* CaHf4S8 [R-3m], Ti substituting for Hf (site 1 of 2), 1 in 8: PBEsol density of states N(E) averaged over approximately EF ± 0.4 eV 0.327 states/eV per atom
* MnNi3S4 [P-43m], Cr substituting for Mn, 1 in 4: r²SCAN a-axis lattice constant 5.125 angstrom, ⟨dNN⟩ (dopant site, 4-fold coordination) 2.146 angstrom, volume change per atom 1.063 %
* B2 IrAl, palladium on the iridium site (Pd_Ir), 1/16 substitution: r2SCAN+SOC substitution energy E_sub 0.63 eV
* Ba4SrB3N6 [Im-3m], Cs substituting for Ba, 1 in 8: WC density of states N(E) averaged over approximately EF ± 0.4 eV 0.399 states/eV per atom
* Ti₅MnIr₆ [Immm, no. 71], platinum on the iridium site (Pt_Ir) (13-fold site), 1/12 substitution: vdW-DF-cx density of states N(E) averaged over approximately EF ± 0.4 eV 0.723 states/eV per atom, spin polarization P close to the Fermi level -11.49 %, net magnetic moment of the simulation cell (spin only) 4.325 Bohr magnetons, largest local spin magnetic moment μ_spin 2.900 Bohr magnetons
* Ti₂CuAl₃ [P3m1, no. 156], lead on the aluminum site (Pb_Al) (site 2 of 3), 8.33% Pb doping: r2SCAN-L density of states N(E) averaged over approximately EF ± 0.4 eV 0.749 states/eV per atom
* BaLaNO [R3m], neutral Ba-on-La antisite, 28-atom cell, from the pure elements: SevenNet-0 (machine-learned potential) formation energy E_f 2.25 eV
* Sn2SSe3 [P2/m]: rev-vdW-DF2 hole eff. mass (directional harmonic avg.) 0.702 m0
* RhTeBr, 2D slab: r²SCAN E_vac − E_VBM 5.67 eV
* TiRh, (001)-oriented film, ca. 8 Å thick, outermost rhodium exchanged for iridium: HSE06 workfunction 4.60 eV
* Y₆Zn₅Sn [C2/m, no. 12], nickel on the zinc site (Ni_Zn) (site 2 of 3), 1/10 substitution: r²SCAN density of states N(E) averaged over approximately EF ± 0.4 eV 0.646 states/eV per atom
* D022 TaAl₃ [I4/mmm, no. 139], lead on the tantalum site (Pb_Ta), 1/9 substitution: PET-OMAD-S (machine-learned potential) substitution energy E_sub 3.53 eV
* ScAgGe [P6̄m2, no. 187], (112̄0) facet, 8.6 Å slab: optPBE-vdW workfunction 4.32 eV
* Pb₃O₄ [Pbam, no. 55], scandium on the lead site (Sc_Pb) (site 2 of 2), 1/12 substitution: r²SCAN substitution energy E_sub -4.40 eV
* Ba₂CuZn [P6₃/mmc, no. 194], (101̄0) facet, 11.6 Å slab: PBEsol γ_surf 0.64 J m⁻²
* Hf5Ta2C7 [C2/m], neutral C vacancy (site 4 of 4), 42-atom cell: GAM density of states N(E) averaged over approximately EF ± 0.4 eV 0.231 states/eV per atom
* TaNb2As [I-4]: BEEF-vdW (remark: doubtful: it includes the strain energy of another functional's geometry) formation energy per atom -0.37 eV per atom
* Fe₈CoPt₅Ni₂ [P1̄, no. 2], two widely spaced dopants: PET-OMat-S (machine-learned potential) (remark: doubtful: the cell, or its vacuum, may be too small for this result) defect pairing energy (negative when pairing is favourable) 0.000 eV
* SrRhZn, (100) film, about 9 Å thick (on the ordered crystal's own axes), with Co for the outermost Rh: HSE06 calculated VBM–CBM gap 0.00 eV
* CsLiCdTe₂ [I4̄m2, no. 119], (100) facet, 9.2 Å slab: r²SCAN E_vac − E_VBM 5.10 eV
* TiTa₂VSi₈ [C2, no. 5], neutral hydrogen in an interstitial position (Hᵢ), 36-atom supercell: HSE06 density of states N(E) averaged over approximately EF ± 0.4 eV 0.325 states/eV per atom
* hcp Ni, substitutional manganese (Mn_Ni), 1/36 substitution: r2SCAN+rVV10 density of states N(E) averaged over approximately EF ± 0.4 eV 1.340 states/eV per atom, spin polarization P close to the Fermi level -76.82 %, net magnetic moment of the simulation cell (spin only) 27.41 Bohr magnetons, largest local spin magnetic moment μ_spin 3.538 Bohr magnetons
* Ti₂WAl [Fm3̄m, no. 225], (110) facet, 6.7 Å slab: AM05 density of states N(E) averaged over approximately EF ± 0.2 eV 1.108 states/eV per atom
* PtNi₃ [R3̄m, no. 166], (112̄0) facet, 6.5 Å slab: PBEsol γ_surf 2.37 J m⁻²
* Sr₄Mg₃Al [P4/mmm, no. 123], (110) facet, 5.7 Å slab: PBEsol density of states N(E) averaged over approximately EF ± 0.2 eV 0.961 states/eV per atom
* Cd₅S₃Te₂ [Imm2, no. 44]: SevenNet-l3i5+D3(BJ) (machine-learned potential) formation energy per atom -0.53 eV per atom
* A15 Nb₃Ge [Pm3̄n, no. 223], tin on the niobium site (Sn_Nb), 1/24 substitution: SevenNet-0 (machine-learned potential) substitution energy E_sub 0.89 eV
* beta-Lu₂Si₂O₇, bismuth on the silicon site (Bi_Si), 1/8 substitution: MVS net magnetic moment of the simulation cell (spin only) 1.01 Bohr magnetons, largest local spin magnetic moment μ_spin 0.276 Bohr magnetons
* 2H-TaSe2 [P63/mmc], Ga substituting for Ta, 1 in 8: r2SCAN+rVV10 (remark: doubtful: the cells may differ in a second way, such as a distortion that only some of them made, so their differences needn't come from the stated change) density of states N(E) averaged over approximately EF ± 0.4 eV 0.503 states/eV per atom
* Sb4STe5 [Cm], sheet, 2 layers: PBEsol (remark: doubtful) E_vac − E_VBM 4.59 eV
* ZrNi₂Si₂ [I4/mmm, no. 139], (100) facet, 9.3 Å slab: PBEsol γ_surf 2.51 J m⁻²
* Hf₅Ti₃C₈ [P1, no. 1]: r²SCAN density of states N(E) averaged over approximately EF ± 0.4 eV 0.138 states/eV per atom